Calculated properties

Within G0W0@ωB97X-D3(BJ)//ωB97X-D3(BJ), gaseous WCl5(AsH3) (name: (arsine)pentachlorotungsten) (remark: not checked against measurements) is found to have a negative of the energy of occupied level 1 relative to vacuum, counted from the highest, degenerate levels grouped of 8.4 eV, a negative of the energy of occupied level 2 relative to vacuum, counted from the highest, degenerate levels grouped of 10.7 eV, a negative of the energy of occupied level 3 relative to vacuum, counted from the highest, degenerate levels grouped of 10.7 eV, a negative of the energy of occupied level 4 relative to vacuum, counted from the highest, degenerate levels grouped of 11.2 eV, a negative of the energy of occupied level 5 relative to vacuum, counted from the highest, degenerate levels grouped of 11.4 eV and a negative of the energy of occupied level 6 relative to vacuum, counted from the highest, degenerate levels grouped of 11.5 eV. gaseous Hf(SiMe3)(OMe)3 (name: trimethoxo(trimethylsilyl)hafnium) was studied in G0W0@ωB97X-D3(BJ)//ωB97X-D3(BJ) (remark: not checked against measurements), where its negative of the energy of occupied level 1 relative to vacuum, counted from the highest, degenerate levels grouped equals 7.8 eV, its negative of the energy of occupied level 2 relative to vacuum, counted from the highest, degenerate levels grouped equals 10.2 eV, its negative of the energy of occupied level 3 relative to vacuum, counted from the highest, degenerate levels grouped equals 10.3 eV, its negative of the energy of occupied level 4 relative to vacuum, counted from the highest, degenerate levels grouped equals 10.7 eV, its negative of the energy of occupied level 5 relative to vacuum, counted from the highest, degenerate levels grouped equals 11.2 eV and its negative of the energy of occupied level 6 relative to vacuum, counted from the highest, degenerate levels grouped equals 13.1 eV. Within G0W0@ωB97X-D3(BJ)//ωB97X-D3(BJ), gaseous GeMe2(OH)2 (name: dihydroxydimethylgermane) is found to have a negative of the energy of occupied level 1 relative to vacuum, counted from the highest, degenerate levels grouped of 10.8 eV, a negative of the energy of occupied level 2 relative to vacuum, counted from the highest, degenerate levels grouped of 11.4 eV, a negative of the energy of occupied level 3 relative to vacuum, counted from the highest, degenerate levels grouped of 12.8 eV, a negative of the energy of occupied level 4 relative to vacuum, counted from the highest, degenerate levels grouped of 14.2 eV, a negative of the energy of occupied level 5 relative to vacuum, counted from the highest, degenerate levels grouped of 14.3 eV and a negative of the energy of occupied level 6 relative to vacuum, counted from the highest, degenerate levels grouped of 14.6 eV. gaseous Hf(OMe)4(NCMe) (name: (acetonitrile)tetramethoxohafnium) was studied in G0W0@ωB97X-D3(BJ)//ωB97X-D3(BJ) (remark: not checked against measurements), where its negative of the energy of occupied level 1 relative to vacuum, counted from the highest, degenerate levels grouped equals 9.4 eV, its negative of the energy of occupied level 2 relative to vacuum, counted from the highest, degenerate levels grouped equals 9.5 eV, its negative of the energy of occupied level 3 relative to vacuum, counted from the highest, degenerate levels grouped equals 10.0 eV, its negative of the energy of occupied level 4 relative to vacuum, counted from the highest, degenerate levels grouped equals 10.4 eV, its negative of the energy of occupied level 5 relative to vacuum, counted from the highest, degenerate levels grouped equals 13.3 eV and its negative of the energy of occupied level 6 relative to vacuum, counted from the highest, degenerate levels grouped equals 14.0 eV. Within G0W0@ωB97X-D3(BJ)//ωB97X-D3(BJ), gaseous SiFClI (name: chlorofluoroiodosilyl radical) (remark: not checked against measurements) is found to have a negative of the energy of occupied level 1 relative to vacuum, counted from the highest, degenerate levels grouped of 9.2 eV, a negative of the energy of occupied level 2 relative to vacuum, counted from the highest, degenerate levels grouped of 10.6 eV, a negative of the energy of occupied level 3 relative to vacuum, counted from the highest, degenerate levels grouped of 10.8 eV, a negative of the energy of occupied level 4 relative to vacuum, counted from the highest, degenerate levels grouped of 12.4 eV, a negative of the energy of occupied level 5 relative to vacuum, counted from the highest, degenerate levels grouped of 12.8 eV and a negative of the energy of occupied level 6 relative to vacuum, counted from the highest, degenerate levels grouped of 13.1 eV. gaseous CuCp(OH) (name: (cyclopentadienyl)(hydroxo)copper) was studied in G0W0@ωB97X-D3(BJ)//ωB97X-D3(BJ) (remark: not checked against measurements), where its negative of the energy of occupied level 1 relative to vacuum, counted from the highest, degenerate levels grouped equals 8.5 eV, its negative of the energy of occupied level 2 relative to vacuum, counted from the highest, degenerate levels grouped equals 8.7 eV, its negative of the energy of occupied level 3 relative to vacuum, counted from the highest, degenerate levels grouped equals 9.3 eV, its negative of the energy of occupied level 4 relative to vacuum, counted from the highest, degenerate levels grouped equals 10.0 eV, its negative of the energy of occupied level 5 relative to vacuum, counted from the highest, degenerate levels grouped equals 10.3 eV and its negative of the energy of occupied level 6 relative to vacuum, counted from the highest, degenerate levels grouped equals 10.5 eV. gaseous Ir(Me-amd)(CO) (name: carbonyl(N,N'-dimethylacetamidinato)iridium) was studied in G0W0@ωB97X-D3(BJ)//ωB97X-D3(BJ) (remark: not checked against measurements), where its negative of the energy of occupied level 1 relative to vacuum, counted from the highest, degenerate levels grouped equals 7.0 eV, its negative of the energy of occupied level 2 relative to vacuum, counted from the highest, degenerate levels grouped equals 7.1 eV, its negative of the energy of occupied level 3 relative to vacuum, counted from the highest, degenerate levels grouped equals 7.9 eV, its negative of the energy of occupied level 4 relative to vacuum, counted from the highest, degenerate levels grouped equals 8.9 eV, its negative of the energy of occupied level 5 relative to vacuum, counted from the highest, degenerate levels grouped equals 9.1 eV and its negative of the energy of occupied level 6 relative to vacuum, counted from the highest, degenerate levels grouped equals 10.9 eV. Within G0W0@ωB97X-D3(BJ)//ωB97X-D3(BJ), gaseous TiCpH2 (name: (cyclopentadienyl)dihydridotitanium) (remark: not checked against measurements) is found to have a negative of the energy of occupied level 1 relative to vacuum, counted from the highest, degenerate levels grouped of 7.8 eV, a negative of the energy of occupied level 2 relative to vacuum, counted from the highest, degenerate levels grouped of 9.6 eV, a negative of the energy of occupied level 3 relative to vacuum, counted from the highest, degenerate levels grouped of 9.6 eV, a negative of the energy of occupied level 4 relative to vacuum, counted from the highest, degenerate levels grouped of 9.7 eV, a negative of the energy of occupied level 5 relative to vacuum, counted from the highest, degenerate levels grouped of 9.8 eV and a negative of the energy of occupied level 6 relative to vacuum, counted from the highest, degenerate levels grouped of 10.3 eV. Within G0W0@ωB97X-D3(BJ)//ωB97X-D3(BJ), gaseous Sn(SiMe3)Cl3 (name: trichloro(trimethylsilyl)tin) is found to have a negative of the energy of occupied level 1 relative to vacuum, counted from the highest, degenerate levels grouped of 10.1 eV. Within G0W0@ωB97X-D3(BJ)//ωB97X-D3(BJ), gaseous Mo(NtBu)2(OH) (name: bis(tert-butylimido)(hydroxo)molybdenum) (remark: not checked against measurements) is found to have a negative of the energy of occupied level 1 relative to vacuum, counted from the highest, degenerate levels grouped of 7.7 eV, a negative of the energy of occupied level 2 relative to vacuum, counted from the highest, degenerate levels grouped of 8.7 eV, a negative of the energy of occupied level 3 relative to vacuum, counted from the highest, degenerate levels grouped of 9.2 eV, a negative of the energy of occupied level 4 relative to vacuum, counted from the highest, degenerate levels grouped of 9.6 eV, a negative of the energy of occupied level 5 relative to vacuum, counted from the highest, degenerate levels grouped of 10.1 eV and a negative of the energy of occupied level 6 relative to vacuum, counted from the highest, degenerate levels grouped of 10.3 eV. Within G0W0@ωB97X-D3(BJ)//ωB97X-D3(BJ), gaseous AlHMe (name: hydrido(methyl)aluminium) (remark: not checked against measurements) is found to have a negative of the energy of occupied level 1 relative to vacuum, counted from the highest, degenerate levels grouped of 7.7 eV, a negative of the energy of occupied level 2 relative to vacuum, counted from the highest, degenerate levels grouped of 10.5 eV, a negative of the energy of occupied level 3 relative to vacuum, counted from the highest, degenerate levels grouped of 10.9 eV, a negative of the energy of occupied level 4 relative to vacuum, counted from the highest, degenerate levels grouped of 13.1 eV, a negative of the energy of occupied level 5 relative to vacuum, counted from the highest, degenerate levels grouped of 13.8 eV and a negative of the energy of occupied level 6 relative to vacuum, counted from the highest, degenerate levels grouped of 14.1 eV. gaseous Co(O2CH)2 (name: bis(formato)cobalt) was studied in G0W0@ωB97X-D3(BJ)//ωB97X-D3(BJ) (remark: not checked against measurements), where its negative of the energy of occupied level 1 relative to vacuum, counted from the highest, degenerate levels grouped equals 10.9 eV, its negative of the energy of occupied level 2 relative to vacuum, counted from the highest, degenerate levels grouped equals 11.1 eV, its negative of the energy of occupied level 3 relative to vacuum, counted from the highest, degenerate levels grouped equals 11.3 eV, its negative of the energy of occupied level 4 relative to vacuum, counted from the highest, degenerate levels grouped equals 11.8 eV, its negative of the energy of occupied level 5 relative to vacuum, counted from the highest, degenerate levels grouped equals 11.9 eV and its negative of the energy of occupied level 6 relative to vacuum, counted from the highest, degenerate levels grouped equals 12.0 eV. gaseous SiClI2 (name: chlorodiiodosilyl radical) was studied in G0W0@ωB97X-D3(BJ)//ωB97X-D3(BJ) (remark: not checked against measurements), where its negative of the energy of occupied level 1 relative to vacuum, counted from the highest, degenerate levels grouped equals 8.6 eV, its negative of the energy of occupied level 2 relative to vacuum, counted from the highest, degenerate levels grouped equals 9.9 eV, its negative of the energy of occupied level 3 relative to vacuum, counted from the highest, degenerate levels grouped equals 10.2 eV, its negative of the energy of occupied level 4 relative to vacuum, counted from the highest, degenerate levels grouped equals 10.6 eV, its negative of the energy of occupied level 5 relative to vacuum, counted from the highest, degenerate levels grouped equals 10.8 eV and its negative of the energy of occupied level 6 relative to vacuum, counted from the highest, degenerate levels grouped equals 11.1 eV. Within G0W0@ωB97X-D3(BJ)//ωB97X-D3(BJ), gaseous MnOF2 (name: difluorooxomanganese) (remark: not checked against measurements) is found to have a negative of the energy of occupied level 1 relative to vacuum, counted from the highest, degenerate levels grouped of 11.7 eV, a negative of the energy of occupied level 2 relative to vacuum, counted from the highest, degenerate levels grouped of 13.2 eV, a negative of the energy of occupied level 3 relative to vacuum, counted from the highest, degenerate levels grouped of 13.3 eV, a negative of the energy of occupied level 4 relative to vacuum, counted from the highest, degenerate levels grouped of 13.7 eV, a negative of the energy of occupied level 5 relative to vacuum, counted from the highest, degenerate levels grouped of 14.1 eV and a negative of the energy of occupied level 6 relative to vacuum, counted from the highest, degenerate levels grouped of 14.9 eV. Within G0W0@ωB97X-D3(BJ)//ωB97X-D3(BJ), gaseous (SiMe2O)3 (name: hexamethylcyclotrisiloxane) is found to have a negative of the energy of occupied level 1 relative to vacuum, counted from the highest, degenerate levels grouped of 10.0 eV, a negative of the energy of occupied level 2 relative to vacuum, counted from the highest, degenerate levels grouped of 10.7 eV, a negative of the energy of occupied level 3 relative to vacuum, counted from the highest, degenerate levels grouped of 11.8 eV, a negative of the energy of occupied level 4 relative to vacuum, counted from the highest, degenerate levels grouped of 12.5 eV, a negative of the energy of occupied level 5 relative to vacuum, counted from the highest, degenerate levels grouped of 12.5 eV and a negative of the energy of occupied level 6 relative to vacuum, counted from the highest, degenerate levels grouped of 13.3 eV. gaseous Sn(iPr)(NMe2)2 (name: bis(dimethylamido)(isopropyl)tin) was studied in G0W0@ωB97X-D3(BJ)//ωB97X-D3(BJ) (remark: not checked against measurements), where its negative of the energy of occupied level 1 relative to vacuum, counted from the highest, degenerate levels grouped equals 6.9 eV, its negative of the energy of occupied level 2 relative to vacuum, counted from the highest, degenerate levels grouped equals 7.6 eV, its negative of the energy of occupied level 3 relative to vacuum, counted from the highest, degenerate levels grouped equals 8.1 eV, its negative of the energy of occupied level 4 relative to vacuum, counted from the highest, degenerate levels grouped equals 8.3 eV, its negative of the energy of occupied level 5 relative to vacuum, counted from the highest, degenerate levels grouped equals 9.0 eV and its negative of the energy of occupied level 6 relative to vacuum, counted from the highest, degenerate levels grouped equals 9.4 eV. gaseous MoEtCl3 (name: trichloro(ethyl)molybdenum) was studied in G0W0@ωB97X-D3(BJ)//ωB97X-D3(BJ) (remark: not checked against measurements), where its negative of the energy of occupied level 1 relative to vacuum, counted from the highest, degenerate levels grouped equals 8.7 eV, its negative of the energy of occupied level 2 relative to vacuum, counted from the highest, degenerate levels grouped equals 10.6 eV, its negative of the energy of occupied level 3 relative to vacuum, counted from the highest, degenerate levels grouped equals 10.9 eV, its negative of the energy of occupied level 4 relative to vacuum, counted from the highest, degenerate levels grouped equals 11.7 eV, its negative of the energy of occupied level 5 relative to vacuum, counted from the highest, degenerate levels grouped equals 11.9 eV and its negative of the energy of occupied level 6 relative to vacuum, counted from the highest, degenerate levels grouped equals 12.2 eV. Within G0W0@ωB97X-D3(BJ)//ωB97X-D3(BJ), gaseous TiF4(CO) (name: carbonyltetrafluorotitanium) (remark: not checked against measurements) is found to have a negative of the energy of occupied level 1 relative to vacuum, counted from the highest, degenerate levels grouped of 14.5 eV, a negative of the energy of occupied level 2 relative to vacuum, counted from the highest, degenerate levels grouped of 15.2 eV, a negative of the energy of occupied level 3 relative to vacuum, counted from the highest, degenerate levels grouped of 15.7 eV, a negative of the energy of occupied level 4 relative to vacuum, counted from the highest, degenerate levels grouped of 16.1 eV, a negative of the energy of occupied level 5 relative to vacuum, counted from the highest, degenerate levels grouped of 16.6 eV and a negative of the energy of occupied level 6 relative to vacuum, counted from the highest, degenerate levels grouped of 16.9 eV. Within G0W0@ωB97X-D3(BJ)//ωB97X-D3(BJ), gaseous Ga(SMe)3 (name: tris(methanethiolato)gallium) is found to have a negative of the energy of occupied level 1 relative to vacuum, counted from the highest, degenerate levels grouped of 9.1 eV. gaseous TiMe2 (name: dimethyltitanium) was studied in G0W0@ωB97X-D3(BJ)//ωB97X-D3(BJ) (remark: not checked against measurements), where its negative of the energy of occupied level 1 relative to vacuum, counted from the highest, degenerate levels grouped equals 6.9 eV, its negative of the energy of occupied level 2 relative to vacuum, counted from the highest, degenerate levels grouped equals 7.7 eV, its negative of the energy of occupied level 3 relative to vacuum, counted from the highest, degenerate levels grouped equals 8.8 eV, its negative of the energy of occupied level 4 relative to vacuum, counted from the highest, degenerate levels grouped equals 9.7 eV, its negative of the energy of occupied level 5 relative to vacuum, counted from the highest, degenerate levels grouped equals 9.8 eV and its negative of the energy of occupied level 6 relative to vacuum, counted from the highest, degenerate levels grouped equals 13.3 eV.